DFT results

With r2SCAN+rVV10, we obtain for Ag2SiP2 (I-42d) a total magnetic moment per atom of 0.0 μB per atom.

With DFT (r2SCAN), we obtain for hexagonal CaLaO(BO3) (P-6m2, #187) a total magnetic moment per atom of 0.0 μB per atom.

With DFT (r2SCAN), we obtain for orthorhombic CaPdAg (Pnma, #62) a total magnetic moment per atom of 0.0 μB per atom.

Calculations on trigonal CsRb(BF4)F (P3m1, #156) with DFT (PBEsol) yield a total magnetic moment per atom of 0.0 μB per atom.